Calculated properties

rev-vdW-DF2//r²SCAN+rVV10 run on clean Ge(001)-2×1, neutral Sb atom on Ge's site, 1.28 nm² cell (remark: r2SCAN+rVV10 missed its lab check; may include the trapping of the dopant's carrier) finished: E_seg, 9th → 2nd layer (negative if favorable) = -0.44 eV
ωB97M-V//ωB97X-D3(BJ) (ωB97X-V for some structures) run on the gas-phase protolysis WH(O)Cl3 + H2 → WH2(O)Cl2 + HCl (remark: this method missed its lab check on activation energies) finished: ΔH‡(298 K) relative to separated reactants on the singlet surface = 113.9 kJ mol⁻¹
r²SCAN on r²SCAN+rVV10 geometries run on clean Ta(110), Pt atom (in C8H13Pt; bonded to 3 C, and to 4 Ta of the surface) of reacted Pt(MeCp)Me3 (split into C8H13Pt (on Ta) and CH3 (on Ta)), areal coverage of 0.81 per square nanometer (remark: other products may be lower) finished: Pt Bader charge (ground state) = -0.44 e, q_Bader(Pt) with the core hole (hole charge included) = -0.35 e, Bader electrons gained by the adsorbate upon core-hole creation (overestimates the charge transfer) = 0.82
HSE06 hybrid DFT run on HfSiO4 (I41/amd), Sn on Hf's site, net spin 1 μB at charge +1 and 0 μB at charge 0 (remark: from an extrapolated curve; such barriers missed their lab check, and real ones can be far lower) finished: classical barrier to hole trapping by the defect in charge state 0, from configuration-coordinate curves = 0.29 eV, Marcus barrier height for hole trapping at the defect with charge 0 = 0.31 eV
RPBE//rev-vdW-DF2 run on HI* → H* + I* on Si-terminated NiSi₂(111) with 6.9 I/nm² preadsorbed, 1.15 nm² of surface per periodic cell finished: Ea of the reverse step, with the products adsorbed apart as the reference = 1.23 eV
r2SCAN meta-GGA run on Rh1 Si1 (Pnma, No. 62), point defect Cdᵢ (remark: not checked against measurements; it pushes an atom of Rh off its site) finished: solution energy of Cd relative to bulk Cd = 4.09 eV
binary-encounter-Bethe (BEB) theory on G0W0 levels//ωB97X-D3(BJ) run on gaseous BCl2(StBu), name: (tert-butanethiolato)dichloroborane (remark: not checked against measurements) finished: k_ion (Maxwellian electrons, kBT = 2 eV) = 4.7e-16 m³/s, k_ion (Maxwellian electrons, kBT = 3 eV) = 4.3e-15 m³/s, k_ion (Maxwellian electrons, kBT = 5 eV) = 3e-14 m³/s, k_ion (Maxwellian electrons, kBT = 10 eV) = 1.6e-13 m³/s
HSE06 (partly with r²SCAN force constants) + T-matrix and Boltzmann transport run on corundum-type Ga₂O₃, point defect La_Ga, neutral charge state, relaxed off-site La, defect density 1e20 cm^-3, orientation-averaged (remark: the same calculation in r2SCAN missed its lab check; the change in the bonds probably reaches beyond the atoms calculated) finished: κ_lat at 300 K with boundary scattering (L = 20 nm) = 5.02 W/mK, κ_lat at 300 K with boundary scattering (L = 100 nm) = 7.22 W/mK, κ_lat at 300 K with boundary scattering (L = 1000 nm) = 10.2 W/mK
r²SCAN on r²SCAN+rVV10 geometries run on clean Co(0001), surface Co atom (bonded to 9 Co, and to Cl and Si of the adsorbate; 0.1 Å above the adsorbate-free surface's top heavy atom; one of 2 alike) beside the adsorbed product of the step SiCl4 → SiCl3* + Cl*, areal coverage of 1.19 per square nanometer (remark: the product may have lower forms) finished: Co Bader charge (ground state) = 0.10 e, q_Bader(Co) with the core hole (hole charge included) = -0.01 e, local spin magnetic moment on Co in the ground state = 1.82 μ_B, local spin moment ms(Co) with the core hole present = 0.52 μ_B
r²SCAN+rVV10 run on H-adsorbed Ag(111) (θ = 4.6 H/nm², initially adsorbate-free surface), reaction 1/2 H2(g) → H(surface), simulation cell with a 0.86 nm² cross-section parallel to the surface (remark: this method missed its lab check) finished: mean differential reaction energy over the range from zero to this coverage = 0.07 eV, mean energy of reaction for raising the coverage from 3.5 per nm² to this value = 0.05 eV
RPBE on r²SCAN+rVV10 geometries run on short-circuited W(110)/HfO₂(001)/W(110) capacitor with a polar Pca2_1 film, 8 cation planes thick, bcc W strained to fit the film, abrupt single-domain model, polarization counted from cubic fluorite, with 1/2 O added and 1/2 H added for each outermost cation at its top interface, polarized away from the top interface (remark: the same calculation in HSE06 missed its lab check) finished: n-type Schottky barrier with polarisation pointing away from the interface = 1.88 eV, Φn (P pointing toward the interface) = 2.19 eV, hole barrier height for polarization directed away from the interface = 2.69 eV, Schottky barrier for holes ΦBp (P toward the contact) = 2.38 eV
rev-vdW-DF2 run on hydroxylated α-cristobalite SiO₂(101) (single silanols, 4.9 OH/nm²), band of the Si-O stretch of OH bonded to Si (the lower in wavenumber of 2 such; one mode per cell) at the reacting site after the step O-H* + Hf(MeCp)2Me(OMe) → O-Hf(MeCp)2(OMe)* + CH4, cell covering 1.6 square nanometres (remark: not checked against measurements; the product may have lower forms) finished: infrared intensity per cell for polarization perpendicular to the surface = 65 km/mol
RPBE//rev-vdW-DF2 run on reaction chd* → cyclo[CH2CHCHCHCHCH]* + H* on Ru(0001) precovered with 1.9 (Cp) per nm², 1.59 nm² cell, chd: 1,3-cyclohexadiene finished: activation energy from the adsorbed reactant = 0.20 eV
r2SCAN meta-GGA run on Si substituting for Ti at the coincidence interface of C54 TiSi2(001) with N-terminated TiN(111), one antisite atom per 1.38 nm², matched at 7:19 surface cells, rotated by 4.2°, TiN strained by -3.1% and -3.6%, with a the shortest axis and c the longest (remark: this method missed its lab check; an idealized interface, with no sites tried inside the TiN; may depend strongly on the coverage; the fracture surfaces are metastable; the host has moments that may be an artifact; the conductor would break within itself first) finished: work-of-separation change per antisite atom, Rice–Wang, TiN fracture surface (embrittling if negative) = -3.59 eV, change in work of separation normalized by interface area, antisite atom on the TiN fracture surface = -0.42 J m-2
optB88-vdW//rev-vdW-DF2 run on decomposition of chemisorbed or physisorbed CH₂CHC to surface-bound CHCHC and H on Si/Ti-terminated Ti₅Si₃(0001) (remark: not checked against measurements; the program warned about an electronic state) finished: ΔE_rxn (species adsorbed separately) = -1.31 eV
harmonic transition-state theory on RPBE//rev-vdW-DF2 run on AlI₃* dissociation to AlI₂* and I* on the Al/Ni-terminated NiAl(110) surface at a preadsorbed CH₂CHCH₂ coverage of 3.2 nm⁻², 0.94 nm² of surface per periodic cell (remark: the layer rearranges into a higher form than its reference, and a lower one may exist; the surface itself rearranges; may be too fast, as any rise to the separated fragments isn't counted; the reactant is unbound in this method, so this means little) finished: log10 k_fwd (s⁻¹) at 200 °C = 7.7, log10 k_fwd (s⁻¹) at 300 °C = 8.5, log10 k_fwd (s⁻¹) at 400 °C = 9.1
r2SCAN meta-GGA run on Ru1 Si1 (Pm-3m, No. 221), point defect Re_Ru (remark: not checked against measurements) finished: solution energy of Re relative to bulk Re and bulk Ru = 0.67 eV
transition-state theory on r²SCAN+rVV10 with PBEsol's prefactor run on single Ga atom adsorbed on Ti(0001) (remark: this method missed its lab check on barriers; only a scale, as the barrier is under 3 kT) finished: surface-diffusion hop rate per path, lowest-barrier direction, 25 °C = 2.9e+11 s⁻¹, surface-diffusion hop rate per path, lowest-barrier direction, 100 °C = 4.6e+11 s⁻¹, surface-diffusion hop rate per path, lowest-barrier direction, 250 °C = 7.9e+11 s⁻¹, surface-diffusion hop rate per path, lowest-barrier direction, 400 °C = 1.1e+12 s⁻¹
PBEsol ΔSCF on r²SCAN+rVV10 geometries run on hydroxylated monoclinic HfO2(001), with 7.6 bridging OH per nm², surface Hf atom (bonded to 6 O, and to O of the adsorbate; 1.1 Å below the adsorbate-free surface's top heavy atom) beside the adsorbed product of the step O-H* + Ti(OiPr)4 → O-Ti(OiPr)3* + iPrOH, coverage 0.95 per nm² (remark: its lab check passed, but had no case like this; the product may have lower forms; less sure for a transition metal in a compound) finished: ΔBE(Hf 4f7/2) vs. the substrate peak = -0.13 eV
r²SCAN+rVV10 run on 1L Ga₂SSe₂ (α-In₂Se₃ prototype, bottom→top S-Ga-Se-Ga-Se), polar starting point (bottom metal in tetrahedra, top metal in octahedra), relaxed finished: in-plane lattice constant = 3.709 Å
RPBE//rev-vdW-DF2 run on the reaction CH3CH(CH3)OH* → CH3C(CH3)OH* + H* on Ir(111) precovered with 7.8 Cl per nm², 1.03 nm² cell (remark: the layer rearranges into a higher form than its reference, and a lower one may exist; the barrier may be too high, as the path starts above the reactants' lowest state; the search may have missed a lower arrangement of the layer; the barrier may be too low, as DFT didn't follow the whole path; the reactant is unbound in this method, so this means little) finished: activation energy from the adsorbed reactant = 0.82 eV
HSE06 hybrid DFT run on silicon on the carbon site near the interface of nitrided SiO₂ on 4H-SiC(11-20), 4H-SiC side of interface 2, depth 5.3 Å, site with 4 Si neighbors (remark: one site in one model; this method missed its lab check) finished: isotropic part of the 29Si hyperfine tensor at the atom with the largest spin, charge state +1 = -2.4 MHz
RPBE run on Al3 Nb1 (I4/mmm, No. 139), D0₂₂ type, tensile loading along [001] superimposed on 4 GPa hydrostatic pressure held fixed, remaining stresses relaxed, stress and strain referred to the pressurized reference state (remark: not checked against measurements; in r2SCAN an instability sets in before the peak) finished: ideal tensile strength (first maximum of the true stress) = 32.6 GPa, engineering tensile strain at peak stress = 25 %
PBEsol (partly with r²SCAN force constants) + T-matrix and Boltzmann transport run on zincblende GaAs, point defect Pᵢ, defects of charge -1, ignoring scattering from mobile carriers (remark: the same calculation in r2SCAN missed its lab check on dopants that give free carriers; the defect's scattering is probably a little low; from a small supercell, whose images affect the defect strongly) finished: defect density threshold for 10% suppression of κph at T = 300 K = 4.1e+18 cm⁻³, defect density threshold for 50% suppression of κph at T = 300 K = 7.2e+19 cm⁻³
DFT (PBEsol) run on rock-salt MgO supercell with 4 of its 16 Mg atoms replaced by Zn, one quasi-random cell, stress-free, space group Fmm2, pseudocubic axes a ≤ b ≤ c (remark: the same calculation in PBEsol on the r2SCAN+rVV10 structure missed its lab check) finished: optical dielectric constant ε_opt (E ∥ a) = 3.60, b-axis optical permittivity = 3.60, clamped-ion dielectric constant in the c direction = 3.64
B3LYP-D4/C-PCM run on the first intermediate in the aqueous cleavage of the Si-Ge bond of Si(OH)3-GeH3 (a cluster model of SiGe) by acid hydrolysis with H3O⁺, 3 further explicit waters, etchant at 1 mol/L, associative path; at this point: adduct finished: Si(central)–Ge(leaving) bond length = 2.392 Å
r²SCAN with HSE06 band edges run on tetragonal ZrO₂, point defect Fe_Zr (remark: a further charge may be stable; this method missed its lab check) finished: most positive stable charge state = 1 e
rev-vdW-DF2 run on Si-terminated C49-TiSi₂(021) with Ag in place of one Si atom in the top plane, a shortest, c intermediate, b longest axis (remark: the real surface would probably be partly covered by its own adatoms) finished: Ag z-coordinate relative to the top atoms of the clean slab (positive towards vacuum) = 0.40 Å, deviation of the silver atom from the regular lattice position = 0.60 Å, nearest-neighbor Ag–Si distance = 2.68 Å, nearest-neighbor Ag–Ti distance = 2.80 Å, Ag Bader charge = -0.30 e, largest host-lattice atomic displacement u_max = 0.12 Å
r²SCAN-D4/SMD//B3LYP-D4 run on aqueous silicon oxynitride etch step in which water breaks the Si-N bond of the model cluster Si(OSiH₃)₂(NH₂)-NHSiH₃ with the help of NH₃, 3 additional explicit waters, etchant concentration 1 mol/L, associative mechanism, alternative to the lowest-energy path located (remark: this method missed its lab check; ωB97M-V's Si-N barriers are far below those from measured etch rates) finished: activation free energy at 25 °C (largest rise from the reactants or any earlier minimum) = 48.1 kJ mol⁻¹
DFT (PBEsol) run on Co at the coincidence interface of Ru(0001) with Ti(0001), one solute atom per 1.01 nm², matched at 16:13 surface cells, rotated by 13.9°, Ti strained by 2.2% and 2.2% (remark: the same calculation in r2SCAN missed its lab check; an idealized interface, with no sites tried inside the Ti; the conductor would break within itself first) finished: ΔW_sep per solute atom (Rice-Wang), solute on the Ti fracture surface, negative for embrittlement = -0.14 eV
LAK on r²SCAN geometries run on a-Ga-Zn-O (cation ratio Ga:Zn = 5:1), O atom (bonded to 3 Ga; 3.86 Å from the defect) (the higher in coupling of 2 such) at an O vacancy (charge 0; the missing O was bonded to 3 Ga; nearest metals Ga at 1.5 Å, Ga at 1.7 Å, Ga at 2.9 Å, Ga at 3.0 Å and Zn at 3.5 Å) (remark: such values missed their lab check; a learned potential made the glass) finished: electric quadrupole coupling constant C_Q of the O-17 nucleus = 5.13 MHz
G0W0@ωB97X-D3(BJ)//ωB97X-D3(BJ) run on gaseous SnH2Cl2, name: dichlorodihydridotin (remark: not checked against measurements) finished: binding energy of the occupied level numbered 8 from the HOMO, degenerate sets counted once = 24.7 eV, binding energy of the occupied level numbered 9 from the HOMO, degenerate sets counted once = 25.2 eV